Calculated properties

crystal & system & method & remark & result \\
\hline
hydroxyl-covered (0001) face of alpha-Al$_2$O$_3$ bearing 15.3 bridged OH groups per square nanometre & surface Al atom (bonded to 5 O; 1.4 Å below the adsorbate-free surface's top heavy atom; one of 2 alike) beside reacted MoCl5 (turned into Cl5HMoO (with OH from the slab, with no bond to the surface)), adsorption density 0.73 nm⁻² & HSE06 ΔSCF on r²SCAN+rVV10 geometries & its lab check passed, but had no case like this; its calibration, in a metal, may not carry over; other products may be lower & BE(Al 2p3/2) relative to E$_{vac}$ of the surface prior to adsorption (single-line experimental calibration) 77.87 eV \\
gaseous Ni(C2H4)(CO)2 & name: dicarbonyl(ethylene)nickel & G0W0@ωB97X-D3(BJ)//ωB97X-D3(BJ) & not checked against measurements & IE of occupied level 1, numbered from the top with degenerate levels merged 8.2 eV; IE of occupied level 2, numbered from the top with degenerate levels merged 8.3 eV; IE of occupied level 3, numbered from the top with degenerate levels merged 8.3 eV; IE of occupied level 4, numbered from the top with degenerate levels merged 8.4 eV; IE of occupied level 5, numbered from the top with degenerate levels merged 8.5 eV; IE of occupied level 6, numbered from the top with degenerate levels merged 10.8 eV \\